Simulation summary

triclinic Ti6IrN (P-1, triclinic)
functional: r2SCAN
ρλ along the worst axis: 38.0 ×10⁻¹⁶ Ω m²

Ta3Rh7 (C2/m)
functional: r2SCAN
ρλ along the worst axis: 24.0 ×10⁻¹⁶ Ω m²